Calculated properties

We ran HSE06+D3(BJ) on S₆TaTiV (P3m1, no. 156) (on the lattice of TiSnTaS6) and found that its density of states within about 0.2 eV of the Fermi energy is 0.273 states/eV per atom, its spin polarisation near the Fermi level is 31.05 % and its largest local magnetic moment (spin contribution) is 1.170 μ_B. We ran DFT (PBEsol) on Au₃In₂Sn (R32, no. 155) and found that its density of states within about 0.2 eV of the Fermi energy is 0.391 states/eV per atom, its second-order elastic constant C11 is 73.26 GPa, its second-order elastic constant C12 is 81.95 GPa, its second-order elastic constant C13 is 80.72 GPa, its second-order elastic constant C33 is 113.5 GPa and its second-order elastic constant C44 is -5.59 GPa. When C₂TiZr (P3̄m1, no. 164) (on the lattice of ZrTiN2) is calculated with DFT (PBEsol), the density of states within about 0.2 eV of the Fermi energy is 0.167 states/eV per atom. When Y3SbSe2 (Immm) is calculated with vdW-DF-cx, the density of states within about 0.2 eV of the Fermi energy is 0.448 states/eV per atom. When GdIrSi₃ (I4mm, no. 107) is calculated with DFT (PBEsol), the density of states within about 0.2 eV of the Fermi energy is 0.315 states/eV per atom, the spin polarisation near the Fermi level is -13.77 % and the largest local magnetic moment (spin contribution) is 6.922 μ_B. When AgTi₄ (I4/mmm, no. 139) is calculated with optB86b-vdW, the density of states within about 0.2 eV of the Fermi energy is 1.290 states/eV per atom. We ran PBEsol+SOC on RhPt4Al5 (P4/m) (remark: doubtful) and found that its density of states within about 0.2 eV of the Fermi energy is 0.324 states/eV per atom. We ran r²SCAN+rVV10 on HfPt₂Sr (P4/mmm, no. 123) and found that its density of states within about 0.2 eV of the Fermi energy is 0.519 states/eV per atom and its ⟨v_F⟩ is 5.375 10⁵ m/s.